Simulation summary

According to r2SCAN+rVV10, the reaction Si-H* + MoCl5 → Si-Cl* + MoHCl4 (ligand's swap with surface hydrogen) on 2×1-reconstructed Si(100) with each dimer atom terminated by one H (surface cell area 1.18 nm²) has a ZPE(TS) − ZPE(adsorbed state) of -0.01 eV, a ZPE correction to the transition state energy, referenced to the separated reactants of -0.01 eV, a zero-point vibrational energy (ZPVE) correction to the adsorption energy of the reactant before it reacts of 0.00 eV and a zero-point vibrational energy (ZPVE) correction to the reaction energy between separated reactants and separated products of 0.00 eV.